Experiment gives ZnTe (zincblende, F-43m) a hole mass of 0.65 m_e. WC gives wurtzite ZnTe in P63mc a directionally averaged hole effective mass (harmonic mean) of 0.228 m_e.
evGW@r2SCAN predicts that Al<sub>4</sub>Se<sub>4</sub>TeS in Pmm2 (+1.5% (100) biaxial strain) has a calculated minimum vertical band gap of 4.257 eV.
r²SCAN gives FeIr2Ge in Fm-3m (remark: doubtful) a volume per atom of 13.9 Å³/atom.
r²SCAN gives CaLaAg in I4mm a volume per atom of 31.6 Å³/atom.
PET-OMat-S (machine-learned potential) gives TaRuCo2 in I4/mmm an enthalpy of formation of -0.15 eV atom⁻¹.
MS1 gives TaNb<sub>2</sub>ZrS<sub>8</sub> in P-6m2 (remark: doubtful: it includes the strain energy of another functional's geometry) an enthalpy of formation of -1.10 eV atom⁻¹.
When unstrained NbTe4 (P4/mcc) is measured, the band gap is 0 eV (metallic, no gap). HSE06 predicts that NbTe<sub>4</sub> (niobium tetratelluride) in P4/mcc (+2.25% strain along the [001] axis, no transverse cell relaxation) has a calculated VBM–CBM gap of 0.00 eV.
OFR2 gives CaSe2O5 in C2/c (remark: doubtful) an electron band mass of 1.82 m_e.